Computed values

| crystal | space group | theory | calculated energy band gap [eV] |
|---|---|---|---|
| Sc6AlN7 | #12 | HSEsol | 1.06 |
| BaAuFeF6 | C2 | B3LYP | 2.82 |